We ran HSEsol on Ir₄BiSb₃Se₄ (R3) and found that its computed band gap is 1.55 eV.
We ran HSE06 hybrid DFT on the (10-11) surface of Ni2AuIn4 (R-3m) (3.6 Å film) and found that its computed band gap is 0.00 eV.
When a (100)-oriented surface of Ni₂AgSn (Ama2) (film thickness 6.6 Å) is calculated with HSE06 hybrid DFT, the computed band gap is 0.00 eV.
When an ultrathin sheet of In₂Ga₂SSe₃ (Pm) (1-layer) is calculated with HSE06+D3, the computed band gap is 2.50 eV.
We ran HSE06 hybrid DFT on a (0001) slab of MnAu₃ (approx. thickness 9 Å, Pt instead of the outermost Au) and found that its computed band gap is 0.00 eV.
We ran r2SCAN meta-GGA on a (010)-oriented surface of Hg₃S₂Te (Cc) (film thickness 19.4 Å) and found that its computed band gap is 0.31 eV.
When bulk YSi2 (phase not stated) is measured, the band gap is 0 eV (metallic, no gap). When a (10-11)-oriented surface of AlB2-type YSi₂ (film thickness 7.8 Å) is calculated with HSE06 hybrid DFT, the computed band gap is 0.00 eV.
We ran OFR2 on a (001)-oriented surface of Ni₈InSn₂ (Immm) (film thickness 16.4 Å) and found that its computed band gap is 0.00 eV.
We ran HSE03 on a (110)-oriented surface of Sc₄PdAg₃ (P4/mmm) (film thickness 9.4 Å) and found that its computed band gap is 0.00 eV.
When a (11-20)-oriented surface of Zr₂O (P-3m1) (film thickness 8.2 Å) is calculated with HSE06 hybrid DFT, the computed band gap is 0.00 eV.
When a (010)-oriented surface of Tl₂HgSe₂ (Pbam) (film thickness 17.1 Å) is calculated with r2SCAN meta-GGA, the computed band gap is 1.02 eV.
We ran HSE06 hybrid DFT on a (001)-oriented surface of Ta₃WRu₂ (Imma) (film thickness 6.7 Å) and found that its computed band gap is 0.00 eV.
When an ultrathin sheet of WMoS₃Te (Pm) (N = 2 layers) is calculated with HSE06+D3, the computed band gap is 1.80 eV.
We ran HSEsol on a (010)-oriented surface of Na₃BrI₂ (Immm) (film thickness 9.4 Å) and found that its computed band gap is 4.48 eV.
We ran MS-B86bl on a (10-10)-oriented surface of Zr₆Al₂P (P-62m) (film thickness 13.0 Å) and found that its computed band gap is 0.00 eV.
We ran r2SCAN meta-GGA on a (100)-oriented surface of V₅Au (Cmmm) (film thickness 4.4 Å) and found that its computed band gap is 0.00 eV.